DFT results

Formula & Symmetry & Theory & Field gradient Vzz (Cu) [×10²¹ V/m²] & Field gradient's asymmetry (Cu) & Quadrupole coupling size (Cu) [MHz] & Highest NQR line (Cu) [MHz] \\
\hline
C14H12Cl2CuN4S2 & P21 & r2SCAN+rVV10 & -3.89 & 0.75 & 20.7 & 11.3 \\